Crystal & Space group & Case & Theory & Seebeck coefficient at room temperature and a hole concentration of 10¹⁹ cm⁻³ in the constant relaxation time approximation [μV/K] & Conductivity effective mass m*$_{c}$ for 10¹⁹ cm⁻³ p-type doping at room temperature [mₑ] & p-type complexity factor N$_{v}$*K* at room temperature and p = 10¹⁹ cm⁻³ & p-type PF_max (300 K, τ = 10 fs) [μW/(cm K²)] & Peak thermoelectric power factor (PF) for holes along the most favourable axis at room temperature with a constant relaxation time of 10 fs [μW/(cm K²)] & Ratio of the maximum p-type power factor along the best axis to the worst-axis power factor at the same carrier concentration and 300 K \\
\hline
MoSe$_{2}$ (molybdenum diselenide) & P$\bar{6}$m2 & temperature: 300, bands: hse06, doping: 19 & Boltzmann transport at a constant relaxation time (r2SCAN's bands fitted to HSE06's, with spin-orbit coupling) & 327 & 0.84 & 1.8 & 9.3 & 11.1 & 1.9 \\